Computed values

compound, symmetry, case, functional, Cr-Al bond length (2 nearest Al atoms) [Å], Cr–Al bond-stretching stiffness for each of the 2 Al atoms closest to Cr [eV/Å²], distance between Cr and its 6th closest N neighbour [Å], bond-stretching force constant k between Cr and its 6th closest N atom [eV/Å²], interatomic distance r(Cr–Al) to the 3rd closest Al atom [Å], k_stretch(Cr–Al) for the 3rd nearest Al [eV/Å²]
wurtzite AlN, P6₃mc, "chromium at an interstitial site (Crᵢ), charge +3, 3 unpaired electrons", PBEsol, 2.33, 10.3, 2.37, -1.6, 2.41, 8.2